Computed values

| formula | space group | case | measured | theory | remark | result |
|---|---|---|---|---|---|---|
| monoclinic GeSi₄C₅ | Cm | [010] axis strained by +3%, remaining dimensions unchanged | - | PBE | - | energy difference ΔE with respect to the unstrained lattice 13.40 meV/atom; uniaxial tensile stress (negative in compression) 13.02 GPa |
| monoclinic HfNbN₂ | Cm | +2% equibiaxial strain in (001) | - | PET-MAD-S 1.6 (machine-learned potential) | - | mean atomic volume 11.6 A^3/atom |
| monoclinic ZnGaS₂Cl | P2/m | - | - | HSE06 | - | computed direct gap Eg,dir 1.910 eV |
| hexagonal InB₂P₃ | P6̄m2 | - | - | PBE+D3(BJ) | - | density of states within about 0.4 eV of the Fermi energy 0.294 states/eV per atom |
| monoclinic Ta₂NbC₃ | C2/c | - | - | PET-OMat-S (machine-learned potential) | - | formation energy per atom -0.60 eV per atom |
| rhombohedral Al₂AsSb | R3m | pressurized to 2 GPa | - | PET-OMat-S (machine-learned potential) | - | mean atomic volume 25.9 A^3/atom |
| Bi2As2SeTe2S3 | - | sheet | - | r2SCAN+rVV10 | doubtful | electron affinity (EA) 4.87 eV |
| orthorhombic PbSnF₄ | C222₁ | optimized from form 1 of C2221 | - | rev-vdW-DF2 | - | formation energy per atom -2.40 eV per atom |
| tetragonal Na₃TaO₈ | I4̄2m | - | - | LDA | - | formation energy per atom -1.64 eV per atom |
| hexagonal SnS | P6₃/mmc | - | SnS (Pnma): formation enthalpy -100 kJ/mol, or -0.5182 eV/atom (298 K) | PET-MAD-S 1.6 (machine-learned potential) | doubtful: it includes the strain energy of another functional's geometry | formation energy per atom -0.35 eV per atom |
| trigonal AlSbO₄ | P3₂21 | - | - | SevenNet-l3i5 (machine-learned potential) | - | formation energy per atom -1.89 eV per atom |
| tetragonal Fe₂CoNi | I4̄m2 | - | - | SCAN | - | density of states within about 0.2 eV of the Fermi energy 0.663 states/eV per atom; mean Fermi speed 3.668 10⁵ m/s; spin polarisation in the vicinity of the Fermi level -60.29 %; max. atomic spin moment ms 2.828 μ_B |
| monoclinic YMn₂NbO₆ | P2₁/c | - | - | PBE+U | - | max. atomic spin moment ms 4.590 μ_B |
| monoclinic Fe₃CoNi₂ | C2/m | +1% uniaxial strain parallel to [001] | - | PET-OMat-S (machine-learned potential) | - | energy difference ΔE with respect to the unstrained lattice 0.696 meV/atom; uniaxial tensile stress (negative in compression) 1.890 GPa |
| MnCr2O4 | F-43m | -2% biaxial strain in the (001) plane | - | PBEsol+U | - | max. atomic spin moment ms 4.535 μ_B |
| rhombohedral ZnCdHfGeO₆ | R3 | +2.25% equibiaxial strain in (0001) | - | mBJ | - | computed band gap 4.07 eV |
| trigonal Ge₅Si₇ | P3m1 | +1% uniaxial strain parallel to [11̄00] | - | PBEsol | - | mean atomic volume 21.3 A^3/atom |
| AlB2N3 | C2/m | - | - | HSEsol | - | computed band gap 4.16 eV |
| cubic Ag₂Y | Fd3̄m | - | - | PET-OMat-S (machine-learned potential) | - | mean atomic volume 21.9 A^3/atom |
| AgCu3O2 | R-3m | - | - | SevenNet-l3i5 (machine-learned potential) | doubtful: it relaxed to a cell whose proportions differ from the given one's by over 8% | elastic constant C11 90.84 GPa; elastic constant C12 79.05 GPa; elastic constant C13 65.72 GPa; elastic constant C33 79.21 GPa; elastic constant C44 1.67 GPa |
| Ba3WO6 | R-3 | +0.8% biaxial strain in the (0001) plane | - | PBEsol | - | energy difference ΔE with respect to the unstrained lattice 0.651 meV/atom; direction-averaged in-plane stress σip (positive for tension) 0.872 GPa |
| SnGe2O6 | C2 | +2.4% biaxial strain in the (001) plane, other dimensions held | - | HSE06@PBE | - | computed direct gap Eg,dir 4.575 eV |
| 1T-PtTe₂ | - | - | - | rSCAN | - | density of states within about 0.2 eV of the Fermi energy 0.395 states/eV per atom; mean Fermi speed 5.576 10⁵ m/s |
| anatase TiO2 | I41/amd | at 4.5 GPa | - | PW91 | doubtful: it includes the strain energy of another functional's geometry | ΔH relative to Fd3̄m -386.0 meV/atom |
| tetragonal Cd₂ZnTe₃ | I4̄m2 | - | - | bond-order (force field) | without LO-TO splitting | ω_max(Γ) 234 cm-1 |
| hexagonal VMoP₂ | P6̄m2 | - | - | PBE | - | mean atomic volume 14.3 A^3/atom |
| rhombohedral Al₄C₂Sn | R3m | - | - | PBE+D3(BJ) | - | density of states within about 0.2 eV of the Fermi energy 0.221 states/eV per atom |
| tetragonal LaTaO₄ | I4̄m2 | cell parameters taken from YTaO₄ | - | GW (G0W0 from PBEsol) | - | computed direct gap Eg,dir 4.436 eV |
| hexagonal Ir₁₁Ni | P6̄m2 | [11̄00] axis strained by +2.4%, remaining dimensions unchanged | - | PBE | - | density of states within about 0.4 eV of the Fermi energy 1.364 states/eV per atom; uniaxial tensile stress (negative in compression) 12.57 GPa |
| orthorhombic HfWTi₂O₈ | Cmmm | - | - | PBEsol+U | - | total magnetic moment per atom 0.16 Bohr magnetons per atom |
| orthorhombic Sr₃Ni₂O₅ | Immm | +1.2% equibiaxial strain in (100) | - | PBE | - | total magnetic moment per atom 0.08 Bohr magnetons per atom |
| ferberite (FeWO₄) | P2/c | strained +0.75% in shear between [100] and [010] | - | MACE-MPA-0 (machine-learned potential) | - | energy difference ΔE with respect to the unstrained lattice 0.058 meV/atom; σ_shear 0.199 GPa |